PBEsol ΔSCF on r²SCAN+rVV10 geometries run on bare (-111) surface of monoclinic HfO2, F atom (bonded to Hf of the surface) of reacted CF2 (split into CF (on Hf and O) and F (on Hf)), surface coverage 0.76 nm⁻² (remark: not checked against measurements; other products may be lower) finished: F 1s core-level shift (CLS) from the line of F bound to C in gas-phase CF2 = -6.54 eV
optB88-vdW//rev-vdW-DF2 run on reaction Al(acac)I2* → Al(acac)I* + I* on Al/Cu-terminated η2-CuAl(001) (axes b < c < a), acac: acetylacetonate (remark: this method puts whole depositions too far uphill) finished: ΔE_rxn (species adsorbed separately) = -0.66 eV
HSE06 on r²SCAN geometries run on amorphous In-Ga-O with In:Ga = 3:1, In atom (bonded to 6 O; to 5 O without the defect; 2.40 Å from the defect) at interstitial H (charge -1; as a hydroxyl; nearest metals Ga at 2.4 Å, In at 2.4 Å, In at 2.5 Å, In at 2.7 Å and In at 3.5 Å) (remark: such values missed their lab check, which had only other elements; a learned potential made the glass; metals trap two of the electrons, and in HSE06 such forms are almost never as stable as charge +1; includes a lasting rearrangement of the glass) finished: C_Q (e²qQ/h) of ¹¹⁵In = 255 MHz
optB88-vdW//rev-vdW-DF2 run on Me-amd adsorbed on Al-terminated NiAl(100), Me-amd: N,N'-dimethylacetamidinate (remark: the same calculation in rev-vdW-DF2 missed its lab check) finished: formation energy relative to CH4(g), NH3(g) and H2(g) = 1.34 eV
GGA-PBEsol run on clean Ru(0001), band of the symmetric Mo-Cl stretch of Cl bonded to Mo and Ru (one mode per cell) at the reacting site after the step MoCl3* → MoCl2* + Cl* (earlier: MoCl5 dissociates at its bond to Cl, then the fragment gives Cl to the face), cell area 1.0 nm² (remark: such values missed their lab check in r2SCAN+rVV10; other bonds also changed, which the equation doesn't show; the product may have lower forms) finished: ω_harm = 305 cm-1
harmonic transition-state theory on r²SCAN+rVV10//rev-vdW-DF2 run on splitting of surface-bound SiH3Cl into adsorbed SiH2Cl and one hydrogen adatom on the silicon-terminated (112) face of tetragonal WSi2 precovered with 8.0 chlorine atoms per square nanometer, surface cell area 1.24 nm² (remark: the same calculation in rev-vdW-DF2 missed its lab check on clean surfaces' barriers; the surface itself rearranges; the layer rearranges into a lower form than its reference; the layer rearranges into a higher form than its reference, and a lower one may exist; the layer has a lower arrangement that the search missed; may include a further rebuilding of the surface) finished: log10 of the backward rate constant in site⁻¹ s⁻¹ at 300 °C and unit coverages = -0.7
HISS run on α-quartz SiO2 in P3221, Al on Si's site next to Zr on Si's site, net spin 1 μB at charge 0 and 0 μB at charge -1 (remark: the pair isn't bound at some charges; this method missed its lab check) finished: (0/1−) level relative to the valence band maximum = 2.24 eV, (0/1−) level's depth below the conduction band minimum = 6.73 eV
PBEsol on HSE06 geometries run on wurtzite AlN, Mg on the Al site paired with Zn on the Al site (Mg_Al–Zn_Al), charge -1, spin 1/2, about Cs symmetry, nucleus: Al with 4 N at 1.85 to 1.91 Å, 2.97 Å from the atom with the most spin (remark: the isotropic part lacks core polarization) finished: ²⁷Al Fermi contact coupling A_iso = 1.54 MHz, ²⁷Al anisotropic hyperfine constant b (A∥ = a + 2b) = 0.34 MHz
LAK on r²SCAN geometries run on amorphous In-Zn-O with In:Zn = 1:1, O atom (bonded to 2 In and 2 Zn; 3.94 Å from the defect) at an O vacancy (charge 0; the missing O was bonded to 3 In and 1 Zn; nearest metals Zn at 1.6 Å, In at 2.0 Å, In at 2.0 Å, In at 2.9 Å and In at 3.1 Å) (remark: such values missed their lab check; a learned potential made the glass) finished: ¹⁷O quadrupole coupling constant (C_Q) = 2.71 MHz
r²SCAN+rVV10 run on clean, adatom-reconstructed silicon(111)-2×2 surface, gain peak (mostly the Si-H stretch of SiH bonded to three Si) in the infrared difference spectrum (after less before, reacting groups only, field normal to the surface, 20 cm-1 line width) of the step AsH3(g) → AsH2* + H* (at an adatom and the nearest rest atom (bare Si and bare Si)), cell area 1.5 nm² (remark: the product may have lower forms) finished: ω_harm = 2153 cm-1
HSE06 on r²SCAN geometries run on amorphous InGaZnO4 (cooled at 3 K/ps), O atom (bonded to 1 In, 1 Ga and 2 Zn at 1.80 to 2.16 Å), defect-free, quenched sample 6 (remark: such values missed their lab check; a learned potential made the glass) finished: ¹⁷O quadrupole coupling constant (C_Q) = -2.40 MHz
r²SCAN run on amorphous In-Ga oxide (In:Ga = 2:1), Ga atom (neighbours O at 1.82, 1.85 and 1.86 Å; H at 1.63 Å; nearest metal Ga at 3.10 Å; 1.63 Å from the defect) at an O vacancy holding two H (charge 0; as two H on metals; the missing O was bonded to 2 In and 2 Ga; nearest metals Ga at 2.0 Å, Ga at 2.0 Å, In at 2.6 Å, In at 2.6 Å and Ga at 3.5 Å) (remark: such values missed their lab check; a learned potential made the glass) finished: nuclear quadrupole coupling constant C_Q of ⁷¹Ga = 12.4 MHz, EFG asymmetry parameter η = 0.57
GGA-PBEsol run on clean Ir(111), band of the antisymmetric deformation of CH3 bonded to C (4 modes per cell) at the reacting site after the step ZnEt2 → ZnEt* + Et*, cell area 1.0 nm² (remark: not checked against measurements; the product may have lower forms) finished: IR intensity per cell with the field normal to the surface = 1.5 km/mol
r²SCAN run on wurtzite GaN in P6_3mc, B on the Ga site paired with Be on the Ga site (B_Ga–Be_Ga), charge 0, Cs symmetry, local vibrational mode: the 5th highest of 11, in a phonon gap finished: fraction of the mode's kinetic energy on one N atom 1.69 Å from the defect Be atom = 0.04
ωB97M-V/SMD//B3LYP-D4 with no outer waters run on [Co(C2H4NO2)3]⁻(aq), octahedral, quartet, ligand bound by 3 amine N and 3 carboxyl O; ligand, in any protonation state: glycinate finished: lowest Co–O(carboxyl) Wiberg bond index = 0.16, greatest Wiberg BO of any Co–O(carboxy) bond = 0.17, Co–N(amino) WBI = 0.18
ωB97M-V//ωB97X-D3(BJ) run on gas-phase dissociation MnCp(CO)2(PF3)⁻ → Mn(CO)2(PF3) + Cp⁻ (remark: not checked against measurements; the double hybrid and the other functionals disagree) finished: D(0 K) = 3.31 eV
r²SCAN+rVV10 run on amorphous Si2N2O with 1.7 NH2, 3.4 OH and 3.4 NH per nm², after adsorbing 6.8 HCl per nm², 1.18 nm² cell (remark: a rebuilt layer, which a real surface needn't reach; from a provisional projection; one patch of a glass that a learned potential made; the starting surface has a lower form) finished: average H–N ICOHP of added H bonded to 1 N = -8.38 eV, mean BO(H–N) by ICOBI, added H bonded to 1 N = 0.78
transition-state theory on ωB97M-V//r²SCAN+rVV10 run on fluorinated α-Al2O3(0001) with 10.2 F/nm², ligand transfer F* + Al(C2H5)3 → C2H5* + AlF(C2H5)2, which hands C2H5 to a top Al atom (originally bonded to 2 O and 2 F), 1.37 nm² surface cell (remark: r2SCAN+rVV10 missed its lab check on barriers; a higher saddle may lie on the way; the products lie above the transition state; the starting site has a lower form) finished: base-10 logarithm of the forward rate constant in s⁻¹ at 150 °C, with the adsorbed state as the initial state = 11.9, base-10 logarithm of the forward rate constant in s⁻¹ at 250 °C, with the adsorbed state as the initial state = 12.1
r²SCAN run on NaCl in Fm-3m, in tension along [110], other stresses relaxed finished: volumetric strain at a tensile strain of 1% = 0.4 %, volumetric strain at a tensile strain of 2.5% = 1.2 %, volumetric strain at a tensile strain of 5% = 2.5 %, volumetric strain at a tensile strain of 7.5% = 3.7 %, volumetric strain at a tensile strain of 10% = 5.0 %, volumetric strain at a tensile strain of 12.5% = 6.4 %
r²SCAN run on BAs in F-43m, constant hydrostatic P = 4 GPa, tension ∥ [100], other σij relaxed, σ and ε referenced to the state under P alone (remark: on a k-mesh that may miss the band edges) finished: theoretical Eg at 27.5% strain in tension = 0.00 eV, theoretical Eg at 30% strain in tension = 0.00 eV, theoretical Eg at 32.5% strain in tension = 0.00 eV, theoretical Eg at 35% strain in tension = 0.00 eV, theoretical Eg at 37.5% strain in tension = 0.00 eV
RPBE on r²SCAN geometries run on ZrN in Fm-3m, vacancy-assisted Cd migration, substitutional on the Zr site, paired with a Zr vacancy, chemical potentials limited by the elemental phases or spontaneous vacancy formation, competing compounds neglected (remark: the same calculation in r2SCAN missed its lab check; diffusion in real samples may be far faster) finished: activation energy of diffusion with equilibrium vacancies, Zr-rich = 5.66 eV, activation energy of diffusion with equilibrium vacancies, N-rich = 3.69 eV
r²SCAN run on Bi on Ir's site in amorphous Ir45Ta55, mean over sites (remark: not checked against measurements; a learned potential made the glass; only 2 sites gave a value) finished: site-substitution energy against elemental bulk Bi and Ir = 3.17 eV
PBEsol on HSE06 geometries run on monoclinic ZrO2 in P21/c, Pd on Zr's site, charge +1, spin 1/2, about C1 symmetry, nucleus: Zr with 7 O at 2.03 to 2.39 Å, 2.39 Å from the atom with the most spin (remark: hardly checked against measurements for such a metal; a lower, rearranged state exists; the isotropic part lacks core polarization) finished: axial hyperfine parameter b of ⁹¹Zr (defined by A∥ = a + 2b) = 0.27 MHz
r²SCAN+rVV10 + harmonic transition-state theory on rescaled r²SCAN geometries and vibrations run on Ti2CN in I4_1/amd, B hopping between interstitial positions, along the fastest diffusion direction, in the (001) plane (remark: not checked against measurements; most of the impurity would be trapped at vacancies, so a measured diffusivity would be lower) finished: base-10 logarithm of the diffusivity D (m²/s) at 100 °C = -22.2, base-10 logarithm of the diffusivity D (m²/s) at 400 °C = -15.3, base-10 logarithm of the diffusivity D (m²/s) at 800 °C = -12.2, effective activation energy of diffusivity, −kB d(ln D)/d(1/T), at 400 °C = 1.14 eV, log10 of the diffusion pre-exponential factor D0 (m²/s) at 400 °C = -6.8